| formula | method | remark | result |
|---|---|---|---|
| Fd-3m Si(100) on P43212 ZnP2(001) | r2SCAN+rVV10 | - | ideal work of separation (W_sep) 1.45 J m-2; shortest film–substrate distance 2.30 Å; dipole potential step across the interface 0.68 eV |
| tantalum hemicarbide (01-11)/Ba3P4 (110) | r2SCAN+rVV10 | this method failed a lab check: work of separation | ideal work of separation (W_sep) 1.93 J m-2 |
| titanium disilicide (001) (Fddd)/platinum disulfide (0001) | r2SCAN+rVV10 | this method failed a lab check: work of separation | ideal work of separation (W_sep) 1.14 J m-2 |
| SrNbO3 (100)/cadmium cyanamide (11-20) | r2SCAN+rVV10 | this method failed a lab check: work of separation | ideal work of separation (W_sep) 1.43 J m-2 |
| I4/mmm MoSi2(001) on R3m MoS2(0001) | r2SCAN+rVV10 | this method failed a lab check: work of separation | ideal work of separation (W_sep) 0.55 J m-2 |
| boron (11-20)/zinc selenide (110) | r2SCAN+rVV10 | - | ideal work of separation (W_sep) 1.27 J m-2; shortest film–substrate distance 1.97 Å; dipole potential step across the interface -1.04 eV |
| TbHg (110)/yttrium phosphate (110) | r2SCAN+rVV10 | this method failed a lab check: work of separation | ideal work of separation (W_sep) 1.09 J m-2 |
| InGaO3 (0001)/gallium selenide (0001) (P63/mmc) | r2SCAN+rVV10 | - | ideal work of separation (W_sep) 0.27 J m-2; shortest film–substrate distance 3.17 Å; dipole potential step across the interface -0.78 eV |